| compound | symmetry | system | method | remark | result |
|---|---|---|---|---|---|
| Cs2Au5In8 | R-3m | - | r2SCAN meta-GGA | - | bulk modulus 34 GPa |
| HoCr6Ge4C | R-3m | double counting: fixed, bands: r2scan, kelvin: 600 | r2SCAN+DMFT at 600 K with a fixed double counting | - | change in resistivity ρ on lowering the assumed scattering rate from Γ to Γ/10 11 %; paramagnetic DMFT electronic thermal conductivity at 600 K 10.5 W/(m·K) |
| KZrBi | P4/nmm | - | r2SCAN meta-GGA | the magnetic order is undecided | largest atom-resolved magnetic moment 0.89 μB; μ0M 0.00 T; spin polarization ratio at the Fermi energy (absolute value) 0.00 %; E(lowest non-FM order) − E(FM) -2 meV per magnetic atom |
| HfRu2Ir2Ga2Al | R3m, #160 | - | Meep, on r2SCAN+rVV10 | - | dense L/S contrast of the mask 95.9 %; two-pitch best-focus delta of the mask 5.4 nm |
| Ge3As2Te6 | Cm, #8 | - | rev-vdW-DF2 | - | magnetic moment 0.00 Bohr magnetons per atom |
| InSbS3 | R-3m, #166 | - | r2SCAN+rVV10 | - | volume per atom 23.4 Å³/atom |
| Sc3ZrTc8 | P3m1, #156 | - | r2SCAN meta-GGA | - | logarithmic moment ω_log of the Eliashberg spectral function at the r2SCAN level 12.3 meV; intrinsic London penetration depth calculated with r²SCAN 90 nm; clean-limit coherence length 4 nm; relative width of the superconducting gap distribution on the Fermi surface (r2SCAN functional) 35 %; r2SCAN-calculated λ × mean-squared phonon energy 565 meV² |
| PtGeS | Pca21 | - | a fit to the RPA's screening (on r2SCAN's bands) | - | range-separation parameter of the model dielectric function 1.38 Å⁻¹ |
| Ba7(O2)8 | I4/mmm, #139 | - | r2SCAN+rVV10 | - | volume per atom 17.1 Å³/atom |
| V5C2 | C2/c, #15 | - | phonons alone in r2SCAN, at 300 K | - | electron λ_mfp (300 K, r2SCAN) 3.7 nm |
| Be2Si2As3P | C2, #5 | - | strained cells' stresses (r2SCAN) | - | input longitudinal modulus for the AMSET calculation 174 GPa |
| Mg6ZnBe5Si6O24 | P1 | - | r2SCAN meta-GGA | - | direction-averaged CLTE at 300 K (full QHA with r2SCAN) 2.2 ppm/K; r²SCAN fraction of the positive part of CTE(300 K) compensated by modes with γi < 0 38 %; thermoelastic relaxation strength at 300 K (r2SCAN) 0.71 parts per thousand |